Relaxed structures from a DFT study of the reaction H* + H* → H2(g) (recombinative desorption) at two bonded surface atoms (Ga-H and Bi-H) on otherwise clean GaAs(110)

They can include metastable forms and reference structures, such as a clean host or a free molecule. Learned potentials proposed many of the starting structures, and made any amorphous part.

A slab (As29BiGa30H14), relaxed in r2SCAN+rVV10 with the first 24 atoms held:
74
Lattice="11.9806 0 0 0 11.2954 0 0 0 25" pbc="T T F"
H 0 0.529 6.033
H 3.994 0.529 6.033
H 7.987 0.529 6.033
H 1.997 3.73 6
H 5.99 3.73 6
H 9.984 3.73 6
H 0 6.176 6.033
H 3.994 6.176 6.033
H 7.987 6.176 6.033
H 1.997 9.378 6
H 5.99 9.378 6
H 9.984 9.378 6
As 0 1.412 7.282
As 3.994 1.412 7.282
As 7.987 1.412 7.282
Ga 1.997 2.824 7.282
Ga 5.99 2.824 7.282
Ga 9.984 2.824 7.282
As 0 7.06 7.282
As 3.994 7.06 7.282
As 7.987 7.06 7.282
Ga 1.997 8.472 7.282
Ga 5.99 8.472 7.282
Ga 9.984 8.472 7.282
Ga 4.002 5.572 9.246
Ga 7.983 5.566 9.235
Ga 11.978 5.571 9.237
Ga 0.003 11.219 9.241
Ga 3.994 11.219 9.235
Ga 7.982 11.223 9.241
As 5.99 4.15 9.307
As 1.999 4.165 9.29
As 9.984 4.16 9.291
As 1.999 9.804 9.297
As 5.988 9.805 9.296
As 9.982 9.818 9.284
As 7.998 6.966 11.249
As 11.966 6.977 11.247
As 3.997 1.326 11.25
As 7.989 1.319 11.263
As 11.978 1.319 11.265
Ga 1.991 2.735 11.252
Ga 6.003 2.74 11.297
Ga 9.981 2.744 11.265
As 3.998 6.944 11.286
Ga 2 8.371 11.261
Ga 5.996 8.372 11.261
Ga 9.979 8.405 11.252
As 1.974 4.204 13.225
As 9.964 9.837 13.246
Ga 4.003 11.188 13.247
As 6.012 4.122 13.302
As 9.973 4.169 13.266
Ga 7.963 5.601 13.304
Ga 11.955 5.616 13.303
As 1.99 9.81 13.255
As 6.014 9.811 13.252
Ga 11.974 11.234 13.316
Ga 7.976 11.293 13.347
Ga 4.035 5.571 13.366
Ga 9.974 2.323 14.827
Ga 2.001 7.972 14.816
Ga 5.999 7.978 14.824
Ga 9.983 8 14.802
Ga 1.729 2.481 14.872
Ga 6.481 2.955 15.415
As 8.04 1.125 15.517
As 11.912 1.101 15.515
Bi 4.116 1.493 15.451
As 3.998 6.801 15.507
As 8.001 6.797 15.474
As 11.974 6.799 15.471
H 6.408 3.928 16.619
H 3.777 0.239 16.678
